Compound & Symmetry & Theory & E$_{form}$ [eV/atom] \\
\hline
C$_{13}$H$_{24}$ClNO & P$\bar{1}$ & r2SCAN+rVV10 & -0.22 \\
Fe4Ni & I4/m & r2SCAN & -0.05 \\